DFT results

We ran r²SCAN on the V_Si–Ar complex in dinickel silicide (Pnma, #62) (Ar coordination: 10 Ni + 2 Si) and found that its Ar vibrational energy ħω (lowest of three modes, frozen host lattice) is 24 meV, its second-lowest of the three local vibrational mode energies of Ar (host atoms fixed) is 25 meV and its energy of the highest of the three local vibrational modes of Ar in a frozen host lattice is 27 meV.
We ran r²SCAN on the V_Al–Ar complex in OsAl intermetallic (Pm-3m, #221) (7 Al and 4 Os around Ar, with one Os hop giving V_Os + Os_Al) and found that its Ar vibrational energy ħω (lowest of three modes, frozen host lattice) is 24 meV, its second-lowest of the three local vibrational mode energies of Ar (host atoms fixed) is 24 meV and its energy of the highest of the three local vibrational modes of Ar in a frozen host lattice is 29 meV.